| compound | system | theory | remark | electron work function [eV] |
|---|---|---|---|---|
| Sn2TeS2Se | sheet | DFT (PBEsol) | doubtful | 5.30 |